Within HSE06-D3(BJ)//r²SCAN+rVV10, the reaction O-SiCl3* + N2H4 → O-SiCl2(NHNH2)* + HCl (co-reactant's ligand exchange; following O-H* + SiCl4 → O-SiCl3* + HCl; the grafted Si is bonded to one O of the surface) on (101) face of α-cristobalite (SiO₂) bearing 4.9 single silanols (≡Si–OH) per square nanometre (computational cell spanning 1.63 nm^2) (remark: r2SCAN+rVV10 missed its lab check on barriers; a lower path may exist) is found to have an activation barrier (from the adsorbed state) of 0.78 eV, a transition-state energy (relative to the separated reactants) of -0.21 eV, a reverse barrier (from the adsorbed products) of 0.20 eV and an overall barrier (largest rise from any state to a later one, desorption included) of 1.04 eV.